Crystal	Space group	Functional	Remark	Energy of formation [eV/atom]
Ag1 Cl3 Sn1	#148	PET-OMat-S (machine-learned potential)	-	-0.94
ZrNiGa	P-62m	PET-OMat-S (machine-learned potential)	-	-0.65
ordered GaGeTe0.25S0.75	#6	rev-vdW-DF2	-	-0.38
Be1 Hg6 Mg1 S8	#216	revTPSS	doubtful: it includes the strain energy of another functional's geometry	-0.34
Nb1 S3 Se3 Sn2	#8	rVV10	-	-0.56
Ge3 Ni5 Pd1	#38	SOGGA	-	-0.40
GaB7In4P8As4	Fmm2	DFT-PBEsol	-	0.02
Y2AlN3	C2/m	DFT (LDA)	doubtful: it includes the strain energy of another functional's geometry	-1.92
Ni8 Pt1 V2	#12	WC	doubtful: it includes the strain energy of another functional's geometry	-0.22
Ge2 O6 Zr1	#162	SevenNet-0 (machine-learned potential)	-	-2.23
Cu4 Pd7 Ti1	#164	DFT-r2SCAN	-	-0.24
TiVNi2Si4	I4/mmm	MACE-MPA-0 (machine-learned potential)	-	-0.47
Al1 O4 W1	#164	DFT-r2SCAN	-	-2.20
Ce1 Sb1 Te1	#129	DFT (LDA)	doubtful: it includes the strain energy of another functional's geometry	-1.10
AgTlGeF6	P312	DFT (LDA)	doubtful: it includes the strain energy of another functional's geometry	-2.10
ordered Hg0.8Zn0.2S	#119	DFT-PBEsol	-	-0.30
ordered Mg0.2Zn0.8Pt	#123	WC	doubtful: it includes the strain energy of another functional's geometry	-0.62
As3 Hf1 Ni4 P1 Ti1 Zr1	#6	SevenNet-0 (machine-learned potential)	-	-0.83
Cd1 Ga1 Rh8 Sc4 Zn2	#139	DFT-r2SCAN	-	-0.84
Ag1 Rh2 Sr6	#162	DFT-HSE06	doubtful: it includes the strain energy of another functional's geometry	-0.21
Cu2 Ni1 Sc3	#65	r2SCAN+rVV10	-	-0.35
Ba6 N6 O1 Os1 Ru1	#146	DFT-PBEsol	-	-0.85
Ag2 La3 Zn1	#123	r2SCAN+SOC	-	-0.30
SrCa3Sn2O8	Amm2	SevenNet-l3i5 (machine-learned potential)	-	-2.34
ordered Mg0.25Cd0.25Hg0.5Te0.375Se0.625	#107	mBEEF	doubtful: it includes the strain energy of another functional's geometry	-0.33
Ga2 Ge1 Te4	#82	optB88-vdW	doubtful: it includes the strain energy of another functional's geometry	-0.16
Br8 Ni1 Pt1 Tl4	#139	r2SCAN+rVV10	doubtful: it includes the strain energy of another functional's geometry	-0.85
ordered Ge3.5Si2.5C	#160	DFT-HSE06	doubtful: it includes the strain energy of another functional's geometry	0.39
Nb5 Ta2 V5	#10	DFT (LDA)	doubtful: it includes the strain energy of another functional's geometry	0.10
Ag1 Bi1 S1 Te1	#129	DFT-HSE06	doubtful: it includes the strain energy of another functional's geometry	-0.19
Ga1 Ti3	#221	WC	doubtful: it includes the strain energy of another functional's geometry	-0.34
Y2ZrCo2	Immm	DFT-PBEsol	-	-0.22